First-principles data

According to DFT-PBEsol, TaNb2C2 in P4/mbm has an isotropic aggregate V_S of 3.704 km s⁻¹ and a θ_D from the mean sound velocity of 538.5 K.

According to DFT (r2SCAN), LaAlOTe2 in Pca21 has an isotropic aggregate V_S of 2.233 km s⁻¹ and a θ_D from the mean sound velocity of 250.6 K.